Computed values

| Formula | Space group | Method | Calculated direct band gap with SOC [eV] |
|---|---|---|---|
| NaRaIrH6 | F-43m | r²SCAN | 3.32 |
| BeICl | C2/m | r2SCAN+rVV10 | 5.29 |
| HfZr2Ni4Sb4 | I-42m | r²SCAN | 1.10 |
| Ra3UO6 | P21/c | r²SCAN | 1.90 |